Simulation summary

With r2SCAN meta-GGA, we obtain for the Zn_Cu-N_O associate in cuprite Cu2O (trigonal C_3v center, charge q = 0) an average distance between the defect N atom and 3 neighboring Cu atoms of 1.816 Å and a total spin magnetic moment of 0 Bohr magnetons.